When Ga2AlP2Sb [Cm] is calculated with r2SCAN (remark: without LO-TO splitting), the highest zone-center phonon frequency is 429 cm⁻¹.
When MgScPdSn [F-43m, No. 216] is calculated with SOGGA11, the volume is 20.5 Å³ per atom.
When Mg2LaPd2 [I4/mmm, No. 139] is calculated with HSE03, the density of states within about 0.2 eV of the Fermi level is 0.433 states/eV per atom.
We ran MS-B86bl on Sr8PtAu [C2/m, No. 12] and found that its density of states within about 0.4 eV of the Fermi level is 0.906 states/eV per atom and its energy of mixing from Sr4Pt and Sr4Au in the P2/m structure is 0.364 meV/atom.
We ran HISS on Ti3VC2N2 [P4mm, No. 99] and found that its calculated band gap is 0.00 eV.
When ordered Cd0.25Mg0.75Se0.25Te0.75 [P3m1, No. 156] is calculated with AK13, the mean electron effective mass is 0.33 electron masses.
We ran BEEF-vdW on ordered Al0.5In0.5NbO4 [Cm, No. 8] (remark: doubtful) and found that its mean electron effective mass is 2.19 electron masses.
When Ni10SnSb [C2/m, No. 12] is calculated with HISS, the calculated band gap is 0.00 eV.